Computed values

formula, space group, method, result
SrReH9, P6_3/mmc, DFT (r2SCAN), 5d-projected electron count per Re site in the occupied bands 6.1; occupied Re 5d band center relative to the valence band maximum -2.05 eV; 1s-projected electron count per H site in the occupied bands 1.2; occupied H 1s band center relative to the valence band maximum -2.16 eV
WMo2MnB4, Amm2, DFT (r2SCAN), principal EFG component Vzz at the Mn site 0.61 ×10²¹ V/m²; (Vxx − Vyy)/Vzz at the Mn site 0.47; absolute value of the nuclear quadrupole coupling constant of manganese 4.87 MHz; frequency of the uppermost Mn NQR line 1.41 MHz